Simulation summary

Formula; System; Theory; Remark; O K-edge σ_abs at peak 1 of 2 [Mb]; σ_abs at O K-edge peak 2 of 2 [Mb]
InGaZnO4 in a low-density amorphous state at 5.53 g/cm³; O atom (neighbours Ga at 1.85 Å (which has 4 O), Zn at 2.04 Å (3 O), Zn at 2.05 Å (5 O), In at 2.14 Å (5 O)), no defects, quench #3, broadening = 1 eV, energy calibrated to expt. ZnO peak; r²SCAN with a full core hole; "not checked against measurements; a learned potential made the glass"; 1.33; 0.83